Computed values

ScH2/diamond (110) contact
functional: r2SCAN with HSE06 band edges
remark: this method failed its lab check
electron barrier: 4.24 eV
hole barrier: 1.05 eV

orthorhombic BaSiN2 (010)/orthorhombic FeP2 (010)
functional: r2SCAN+rVV10 with HSE06 band edges
valence offset (film less substrate): 0.87 eV
conduction offset (film less substrate): 3.40 eV

YSi on InGaP2(001)
functional: r2SCAN with HSE06 band edges
remark: this method failed a lab check: a barrier's change between two contacts on one III–V crystal; this method failed a lab check: a barrier's change between two nitrides or other such compounds on Si or Ge
electron barrier: 0.57 eV
hole barrier: 1.16 eV

Sr (001) on top of ZrC (001) (rock salt structure)
functional: r2SCAN+rVV10
work of separation: 1.09 J/m²
work of adhesion (at most twice the metal's surface energy): 0.84 J/m²
contact angle: 0 degrees
spacing: 2.66 Å

NaTaxNb1−xO3 (x = 0.25)/SrTiO3 (substrate: NaTa0.25Nb0.75O3(001))
functional: a dielectric-dependent hybrid with spin–orbit coupling
hole barrier from the first layer into the second: -0.490 eV
calculated first layer's gap: 3.685 eV
calculated second layer's gap: 3.484 eV

CuAu-type NbIr (101)/SiO2 (101) [P4_12_12] stack
functional: r2SCAN+rVV10 with HSE06 band edges
remark: this method failed a lab check: a barrier's change between two metals on one substrate
electron barrier: 2.59 eV
hole barrier: 4.97 eV

amorphous Al0.9Ga0.1O1.5 on InGaP2
functional: dielectric-dependent PBE0
remark: a learned potential made the glass; this method failed its lab check
calculated insulator gap: 6.798 eV

monolayer phosphorene supported on Ag (100)
functional: r2SCAN+rVV10
unrelaxed work of separation: 0.945 J/m²
spacing: 2.569 Å
work function of the contact: 4.299 eV
change of vacuum level on adding the sheet: 0.186 eV

cubic MgPd (100)/monoclinic HfZrO4 (001) [ferroelectric hafnia (100)] stack
functional: r2SCAN+rVV10 with HSE06 band edges
remark: this method failed a lab check: a barrier's change between two metals on one substrate
electron barrier: 1.00 eV
hole barrier: 4.72 eV

P-3m1 ZrTe2(0001) on Pnma SrCO3(001)
functional: r2SCAN+rVV10
shortest distance across: 3.21 Å
interface dipole: 0.44 eV

cubic Laves phase YRh2 (110) on a cubic TiCoSb (110) substrate
functional: r2SCAN+rVV10
shortest distance across: 2.35 Å
interface dipole: 0.03 eV

a-SiO2/largely crystalline HfO2 with a dipole layer of mixed oxide, 75% Ho plus 25% U
functional: r2SCAN with HSE06's opening
remark: a learned potential made the glass; 4f levels left out
calculated slab gap: 2.969 eV

4H-SiC/a-Ta0.8Nd0.2O2.3 interface
functional: r²SCAN
remark: a learned potential made the glass
insulator density: 7.244 g/cm³
insulator's optical permittivity: 4.042

cubic Co2MnSi (111) on an InSe (0001) [P6_3/mmc] substrate
functional: r2SCAN+rVV10
remark: this method failed a lab check: work of separation
work of separation: 1.87 J/m²

NiAl(110) on NaF(110) (rock salt structure)
functional: r2SCAN+rVV10
spacing: 2.34 Å

MoIr/InGaAs2 (001) contact
functional: r²SCAN
interface energy: 1.37 J/m²

Pt3Ca electrode on a-SiO2
functional: r2SCAN with HSE06 band edges
remark: a learned potential made the glass; doubtful
hole barrier: 5.766 eV

delafossite PtCoO2 (0001) on a rhombohedral Al2O3 (0001) substrate
functional: r2SCAN+rVV10
remark: this method failed a lab check: work of separation
work of separation: 2.26 J/m²

Re on GaP(001)
functional: r²SCAN
interface energy: 1.25 J/m²

B3 BeTe (110)/tetragonal ZnSnP2 (110)
functional: HSE
remark: not checked against measurements
valence offset (film less substrate): 0.19 eV
conduction offset (film less substrate): 0.85 eV

In0.125Ga0.875P/AlP on AlP(001)
functional: HSE06 with spin–orbit coupling
electron barrier from the first layer into the second: -0.558 eV
hole barrier from the first layer into the second: 0.644 eV
calculated first layer's gap: 2.164 eV
calculated second layer's gap: 2.250 eV

monoclinic Cu2SnS3 (010)/orthorhombic CsS (101)
functional: r2SCAN+rVV10 with HSE06 band edges
valence offset (film less substrate): 0.59 eV
conduction offset (film less substrate): -1.51 eV

fcc Ni (111) on a cubic YH2 (111) substrate
functional: r2SCAN+rVV10
work of separation: 2.70 J/m²
shortest distance across: 1.61 Å
contact potential: 2.08 eV

cubic InP (111)B on a hexagonal MnTe (0001) substrate
functional: r2SCAN+rVV10
work of separation: 0.88 J/m²
shortest distance across: 2.45 Å
interface dipole: 0.36 eV

Ge/a-Nb0.8Hf0.2O2.4 interface
functional: r2SCAN with hybrid band edges
remark: a learned potential made the glass; this method failed its lab check
electron barrier: 1.115 eV
hole barrier: 3.405 eV

ScPt/ZnO (0001) contact
functional: r²SCAN
interface energy: -2.86 J/m²

In0.25Ga0.75As0.1875Sb0.8125/GaSb (substrate: GaSb(001))
functional: HSE06 with spin–orbit coupling
electron barrier from the first layer into the second: 0.293 eV
hole barrier from the first layer into the second: -0.039 eV
calculated first layer's gap: 0.335 eV
calculated second layer's gap: 0.589 eV

HfPd3 on O-terminated diamond(001)
functional: r2SCAN with HSE06 band edges
remark: this method failed its lab check
electron barrier: 3.15 eV
hole barrier: 2.14 eV

face-centered cubic Pt (100) on a fcc Cu (100) substrate
functional: r2SCAN+rVV10
work of separation: 4.10 J/m²
shortest distance across: 2.43 Å
contact potential: 1.21 eV

orthorhombic Mg2SiO4 (101)/tetragonal Ba2ZnN2 (001)
functional: r2SCAN+rVV10 with HSE06 band edges
valence offset (film less substrate): -3.25 eV
conduction offset (film less substrate): 2.34 eV

TiAl3-type NbGa3 (001) on a tetragonal Ga2AsP (100) [zincblende (110)] substrate
functional: r2SCAN+rVV10
remark: this method failed a lab check: work of separation
work of separation: 1.58 J/m²

LaSi/Si (001) contact, with Bi segregated at the interface
functional: r2SCAN with HSE06 band edges
remark: this method failed its lab check
electron barrier: 0.24 eV
hole barrier: 0.88 eV